formula  space group  case  functional  remark  result
Y₂ThNi₂  Immm  -  r2SCAN meta-GGA  -  magnetization M 0.00 μ_B/atom
V₁₈PtSi₁₈As₁₇  P4mm  -  r2SCAN meta-GGA  -  average volume per atom 14.3 Å³ per atom
NaBa₂La₅Zn₁₆Al₈  P4/mmm  -  r2SCAN+rVV10  -  magnetization M 0.00 μ_B/atom
(011̄1) Dy₂O₂Se surface  P3̄m1  -  r2SCAN meta-GGA  4f levels left out  ionization energy 4.92 eV
Mg₃Ge₂Te₂  P3̄m1  -  r2SCAN+rVV10  -  crystallographic density D_x 4.18 g/cm³; energy above the convex hull of competing phases 190 meV/atom; cohesion energy 3.13 eV per atom
KTi₂O₂N  P3̄m1  -  r2SCAN meta-GGA  -  average volume per atom 11.3 Å³ per atom
(010) defect pyrochlore CsTaTeO₆ surface  Imma  -  r2SCAN meta-GGA  perhaps lowered by a distortion  surface energy σ 1.15 J/m²
Mg9Hg8Br18  P-3m1  -  HSE06 hybrid DFT  -  theoretical band gap 2.85 eV
MoCoZn  F-43m  -  r2SCAN meta-GGA  -  theoretical band gap 0.00 eV
K2PbHgS4  I-42m  -  HSE06 hybrid DFT  -  theoretical band gap 2.26 eV
Cd₃GeTe₄  P4̄3m  -  r2SCAN meta-GGA  -  G 4 GPa; Young's modulus (Y) 11 GPa
(111) Ba₃AgCdS₃F₃ surface  Pmm2  -  r2SCAN meta-GGA  -  surface energy σ 0.64 J/m²
LiMg₂BeGa₃Te₈  P4̄  -  r2SCAN meta-GGA  -  crystallographic density D_x 4.68 g/cm³; energy above the convex hull of competing phases 11 meV/atom; cohesion energy 3.04 eV per atom
Sb₃O₄F₇  P2₁/m  -  HSE06 hybrid DFT  -  theoretical band gap 3.19 eV
Li₃AgZn₂In₂Al₂S₁₀  P1  substitutional P impurity at the S site (P_S)  r2SCAN+rVV10, against HSE06's band edges  -  donor transition level below the conduction band minimum 1.94 eV; acceptor transition level of the dopant relative to the valence-band maximum 1.51 eV; depth of the defect's deepest level from the nearer band edge 1.30 eV
Ni6Cu2N  Fm-3m  -  r2SCAN meta-GGA  -  crystallographic density D_x 8.88 g/cm³; energy above the convex hull of competing phases 18 meV/atom; cohesion energy 4.47 eV per atom; electronic DOS g(E_F) 0.68 per eV per atom